Formula & Symmetry & Case & Method & Remark & Result \\
\hline
Y2SSeH2 & P-3m1 & (11-20) surface, 9.4 Å film & DFT-HSE06 & - & film thickness measured between the outermost atomic centers 7.985 Å; min. internuclear distance 2.024 Å \\
thallium hexachloroplatinate & No. 225 & Ga_Pt, 1 out of 4 & DFT (LDA) & - & computed largest gap near E$_F$ 1.453 eV; computed electronic gap between occupied and empty levels 0.000 eV \\
Ge1 Th2 & - & (101) surface slab, thickness ≈ 12 Å, Ga substituted for the outermost Ge & DFT-PBEsol & - & electronic DOS in a window of about ±0.2 eV centered on the Fermi energy 1.106 states/eV per atom \\
SrSnO$_3$ (strontium tin oxide) & C222$_1$, No. 20 & neutral Sr vacancy (5-fold site), 40-site supercell, all Δμ = 0 relative to the elemental phases & r²SCAN+rVV10 & doubtful: it includes the strain energy of another functional's geometry & energy of formation 9.73 eV \\
Ca1 Cu1 La1 Te3 & P2$_1$/m, No. 11 & - & HSEsol & - & computed direct band gap 1.103 eV \\
Ag2 Pd5 Sc1(100) slab & I4/mmm, No. 139 & 6.0 Å thick layer & MACE-MPA-0 (machine-learned potential) & - & γ$_{surf}$ 1.33 J/m^2 \\
Ag1 Cd1 Cu1 S4 Si1 & I-4, No. 82 & Sb substitutional on Cd, on 1 of 4 sublattice sites & DFT-PBEsol & doubtful & total magnetization of the cell 0.185 μ_B; largest single-site spin moment (m$_{max}$) 0.057 μ_B \\
InAl7PAs7 & Cm & neutral In-on-Al antisite (site 2 of 5), 32-atom cell & DFT-r2SCAN & - & mean radial displacement of the defect's first coordination shell (positive outward) 0.126 Å; max. displacement of host atoms 0.150 Å \\
K2 Mo1 O8 Pb1 W1 & R3m, No. 160 & - & r²SCAN+rVV10 & doubtful & electron effective mass m* 1.69 m₀ \\
Cu3 Ge2 Sr1(100) slab & C2/m, No. 12 & 21.3 Å thick layer & r²SCAN+D3(BJ)+SOC & doubtful: it includes the strain energy of another functional's geometry & γ$_{surf}$ 1.34 J/m^2 \\
Be2 Hg1 Se3 Te1 Zn1 & Cm, No. 8 & - & MACE-MPA-0+D3(BJ) (machine-learned potential) & - & average volume per atom 22.5 A^3/atom \\
Hf1 Pt1 Si2(010) slab & Pmn2$_1$, No. 31 & 17.1 Å thick layer & DFT-r2SCAN & - & γ$_{surf}$ 1.85 J/m^2 \\